Calculated properties

1. In$_5$N$_2$PAs$_2$ (R3m): r²SCAN density of states within about 0.2 eV of the Fermi level 0.077 states/eV per atom